α-Al2O3 [R-3c], magnesium atom occupying an aluminum lattice site adjacent to a zirconium atom occupying an aluminum lattice site, charge -1, spin 1/2, about C1 symmetry, nucleus: Al with 6 O at 1.78 to 2.00 Å, 3.62 Å from the atom with the most spin / PBEsol on HSE06 geometries / ²⁷Al quadrupolar coupling constant -6.34 MHz / Voronoi spin population of the atom 0.006 electrons
Al1 N1, germanium atom occupying an aluminum lattice site adjacent to the aluminum vacancy, charge 0, spin 1, about C1 symmetry, nucleus: Al with 4 N at 1.87 to 1.92 Å, 4.59 Å from the atom with the most spin / DD-PBE0 on HSE06 geometries / ²⁷Al quadrupolar coupling constant 6.08 MHz / Voronoi spin population of the atom -0.004 electrons